Computed values

According to HSE06, a lanthanum–hydrogen defect pair (La_Zr–H_i) in ordered Hf0.5Zr0.5O2 (Pc) (polar orthorhombic phase, Hf and Zr in alternate (001) planes, charge +1, spin 1/2, about C1 symmetry, nucleus: O with 1 O at 2.07 Å, 2 Hf at 2.19 to 2.34 Å and 2 Zr at 2.22 to 2.26 Å, 2.07 Å from the atom with the most spin) (remark: a lower, rearranged state exists) has a net p spin on the atom (in its PAW sphere) of 0.348 electrons.
According to HSE06, a lanthanum–vacancy defect pair (La_Hf–V_O) in ferroelectric orthorhombic HfO2 (charge 0, spin 1/2, on the O site with 3 Hf at a mean 2.10 Å, about C1 symmetry, nucleus: O with 4 Hf at 2.12 to 2.24 Å, 2.17 Å from the atom with the most spin) (remark: the electron may be partly the host's own) has a net p spin on the atom (in its PAW sphere) of 0.005 electrons.
At the HSE06 level, interstitial H next to interstitial H in theta-Al2O3 (C2/m) (charge +1, spin 1/2, about C1 symmetry, nucleus: O with 3 Al at 1.74 to 1.83 Å, 2.46 Å from the atom with the most spin) (remark: this charge is never the stable one) shows a net p spin on the atom (in its PAW sphere) of 0.032 electrons.